K2SbF5 (potassium pentafluoroantimonate(III)) (space group Cmcm) was studied in r²SCAN+rVV10, where its density equals 3.77 g/cm3, its E_compound − E_competing phases equals -47 meV/atom and its cohesive energy Ec equals 4.00 eV per atom.